First-principles data

solid Ga2(C11H23NO3)2(Me)2 (C11H23NO3 has SMILES COCCN(CC(C)(C)[O-])CC(C)(C)[O-]), hypothetical molecular crystal isostructural with the Al analogue, space group P$\bar{1}$, 1 f.u. per primitive cell; rev-vdW-DF2; Ga-O bond length (avg.): 1.960 Å; Ga-C bond length (avg.): 1.974 Å; Ga-N bond length (avg.): 2.347 Å; nearest H–H distance between neighbouring molecules: 2.21 Å; closest approach of carbon and hydrogen atoms in different molecules: 2.85 Å; nearest C–C distance between neighbouring molecules: 3.44 Å